crystal & space group & theory & result \\
\hline
Pb$_7$Se$_5$Te$_2$ & No. 166 & r2SCAN+rVV10 & hole mass (harmonic mean over directions) 0.149 m_e \\
K$_2$ZrH$_6$ & No. 189 & r2SCAN & volume 12.9 Å³/atom \\